{"formula": "ordered Hf0.25Zr0.75O2", "sg": "Cmmm, orthorhombic", "xc": "optB88-vdW", "calculated E_g^dir [eV]": 3.652}
{"formula": "Ag1 Ga2", "sg": "R-3m, rhombohedral", "xc": "DFT (PBE)", "E_f [eV atom⁻¹]": 0.02}